crystal & symmetry & system & functional & remark & E_vac − EF [eV] \\
\hline
SnRh2Y3 & - & slab cut parallel to the (101) plane, film thickness ~10 Å, plane indexed on the ordered lattice & LDA & - & 3.57 \\
V2MgSe4 & C2/m, #12 & (010) slab, d_slab = 5.1 Å & PBEsol & - & 4.75 \\
Sn2Ta & I4/mcm, #140 & (101) slab, d_slab = 8.6 Å & PBEsol & - & 4.38 \\
InHfSc2 & P4/mmm, #123 & (110) slab, d_slab = 9.2 Å & HSE03+SOC & - & 3.70 \\
Ru2Mg2P & P4/mbm, #127 & (100) slab, d_slab = 6.0 Å & HSE06 & doubtful: the k-mesh, or the interpolation on it, may be too coarse & 3.46 \\
RhTi & - & slab cut parallel to the (001) plane, t ≈ 8 Å, outermost Rh atoms replaced with Ni & PBEsol & - & 4.10 \\
Al3CoLa3Si2 & P-62m, #189 & (10-10) slab, d_slab = 12.2 Å & LDA & - & 2.92 \\
TiSnS3Se & Cm & sheet, 2 layers & GAM & doubtful & 6.25 \\
In5Nb2 & - & slab cut parallel to the (100) plane, t ≈ 10 Å, outermost In atoms replaced with Zn & HSEsol & - & 4.06 \\
CaZn2Al2 & P4/nmm & (110) surface, 4.1 Å film & HSE06 & doubtful & 3.55 \\
La3Pd2NiSn3 & P-62m & (10-10) surface, 6.6 Å film & optPBE-vdW & - & 2.95 \\
Pd2ZrLa & P4/mmm, #123 & (110) slab, d_slab = 9.5 Å & r2SCAN & - & 3.04 \\
Al3RhIr2Zr3 & P-62m, #189 & (10-10) slab, d_slab = 6.1 Å & r2SCAN+SOC & - & 3.61 \\
GaBa2AsP & Pmmn, #59 & (100) slab, d_slab = 4.3 Å & PBEsol & - & 3.00 \\
Ag3Pt & I4/mmm, #139 & (100) slab, d_slab = 8.1 Å & LDA & - & 5.08 \\
NiPd2F8 & C2/m, #12 & (100) slab, d_slab = 13.4 Å & HSE06 & not the ground state; doubtful & 7.42 \\
In2SeS & P2/m, #10 & (100) slab, d_slab = 9.3 Å & HSE06 & - & 5.05 \\
CdMgSSe & P4/mmm, #123 & (110) slab, d_slab = 8.2 Å & PBEsol+D3(BJ) & - & 5.02 \\
Mn3Fe5 & R-3m & (11-20) surface, 4.8 Å film & r2SCAN & doubtful & 3.97 \\
ZrTe3 & P21/m, #11 & 2D slab, N = 3 layers & HSE06+D3(BJ) & doubtful & 4.90 \\
Au2MnMg & P4/mmm, #123 & (110) slab, d_slab = 11.3 Å & BLYP & - & 3.54 \\
Sc5GeS4 & I4/m, #87 & (110) slab, d_slab = 11.7 Å & optB86b-vdW & - & 2.95 \\
SnAu & P4/mmm, #123 & (110) slab, d_slab = 14.6 Å & r2SCAN & - & 4.32 \\
CoHfSi & Pnma, #62 & (010) slab, d_slab = 9.5 Å & vdW-DF-C09 & - & 4.25 \\
In4CuPd2 & R-3m, #166 & (10-11) slab, d_slab = 3.6 Å & HSE06 & - & 3.93 \\
Hf2CSi & P63/mmc & (11-20) surface, 8.1 Å film & r2SCAN & - & 3.40 \\
PdCoV2 & P4/mmm, #123 & (110) slab, d_slab = 3.7 Å & r2SCAN & - & 4.47 \\
TaZrC2 & Pmmn, #59 & (010) slab, d_slab = 9.1 Å & BLYP & - & 3.23 \\
Rh3Ti2Y & P4/mmm, #123 & (110) slab, d_slab = 8.7 Å & HSE06 & - & 3.84 \\
AlWTi2 & Fm-3m, #225 & (110) slab, d_slab = 4.5 Å & HSE06 & - & 3.95 \\
FeCoZn & - & (110) film, about 10 Å thick, with Rh for the outermost Co & r2SCAN & - & 5.00 \\
Rh3V2 & Immm, #71 & (110) slab, d_slab = 8.6 Å & r2SCAN & - & 4.78 \\